First-principles data

Calculations on BaCaIrGa (space group R3m) with PBEsol (remark: doubtful) yield a ⟨v<sub>F</sub>⟩ of 2.291 10⁵ m/s.
With r2SCAN, we obtain for the Mg-Au-In compound Mg<sub>2</sub>AuIn (space group Fm-3m) (remark: doubtful) a ⟨v<sub>F</sub>⟩ of 13.76 10⁵ m/s.
With r2SCAN, we obtain for Hg3Cu (space group I4/mmm) (remark: doubtful) a ⟨v<sub>F</sub>⟩ of 10.78 10⁵ m/s.
Calculations on RhIn2 (space group Fm-3m) with r2SCAN yield a ⟨v<sub>F</sub>⟩ of 8.927 10⁵ m/s, a VRH shear modulus G of 31.61 GPa, a Young's modulus E in the Hill approximation of 86.31 GPa, an intraband plasma frequency ω<sub>p</sub> (isotropic average) of 7.263 eV, a direction-averaged resistivity scaling figure of merit (ρ<sub>0λ</sub>) of 8.994 10⁻¹⁶ Ω m² and an isotropic Poisson ratio (VRH) of 0.365.